Task: estimate the rVV10 result for MnFeSe₂ in #115.
Answer: lowest q = 0 optical phonon frequency ν_opt (minus sign if imaginary) 92.56 cm^-1

Q: What does PET-OMat-S+D3(BJ) (machine-learned potential) give for CsRbTe₂ in #26?
A: The lowest q = 0 optical phonon frequency ν_opt (minus sign if imaginary) is 26.25 cm^-1.